Simulation summary

Crystal, Symmetry, System, Functional, Remark, Result
rhombohedral MoSSe, #160, "two-dimensional crystal, 4 ML", r2SCAN+D3(BJ)+SOC, doubtful: the result may have an error that comes from the set-up or the analysis, mean electron effective mass 0.46 electron masses
Nb2Mo2CN3, P2/m, "(110) surface, 12.7 Å film", DFT-r2SCAN, -, surface energy 2.5 J/m²
(010) orthorhombic Ca₂GaSi surface, #38, film thickness 8.8 Å, DFT-r2SCAN, -, work function 3.3 eV
orthorhombic ZnSiN2, Pna21, "Bi substituting for Zn, 1 in 8", GAM, -, net spin moment of the cell 1 μB; largest spin moment on one atom 0.325 μB
hexagonal Sc₃Pd₂In₃, #189, "aluminum-on-indium substitution (Al_In), 1-in-9 replacement", DFT-r2SCAN, -, lattice constant a 7.416 Å; lattice constant c 3.375 Å; mean distance from the doped site to its 12 nearest neighbours 3.078 Å; change in volume per atom -0.996 %
(001) orthorhombic Al₂GeO₅ surface, #63, film thickness 4.7 Å, DFT-HSE06, -, electron affinity 2.6 eV
cubic Sc₃ZnO, #221, "neutral oxygen monovacancy (V_O), supercell size: 40 atoms", DFT-r2SCAN, -, density of states within about 0.4 eV of the Fermi level 0.520 states/eV per atom
rhombohedral VTe₂H, #160, "neutral hydrogen monovacancy (v_H), supercell size: 28 atoms", DFT (LDA), -, calculated gap between filled and empty levels 0.000 eV
La2Ni3ZnSi4, C222, -, DFT-r2SCAN, -, density of states within about 0.4 eV of the Fermi level 0.406 states/eV per atom
monoclinic Cu₈Ti₂Pt, #12, -, DFT-r2SCAN, -, density of states within about 0.4 eV of the Fermi level 0.534 states/eV per atom; spin polarisation near the Fermi level 7.23 %; largest spin moment on one atom 0.454 μB; energy of mixing from Cu8Ti3 and Cu8Pt3 in the C2/m structure 0.063 meV/atom
rhombohedral BaNiCu₂, #160, "neutral nickel monovacancy (V_Ni), 32-atom cell, μ_i = μ_i(pure element)", MACE-MPA-0 (machine-learned potential), -, formation energy 0.5 eV
(010) monoclinic CaZr₅N₆ surface, #12, film thickness 14.6 Å, r2SCAN+SOC, -, work function 2.7 eV